- Si(100)-(2×1) with 0.5 ML NH₂ and 0.5 ML H (one of each on every dimer, NH₂ all on one side of the row), band of the symmetric N-H stretch of NH2 bonded to Si (the lower in wavenumber of 2 such; one mode per cell) at the reacting site after the step N-H* + MoO2Cl2 → N-MoO2Cl* + HCl, computational cell 1.2 nm² in area: DFT (PBEsol) (remark: the product may have lower forms) harmonic normal-mode frequency 3375 cm⁻¹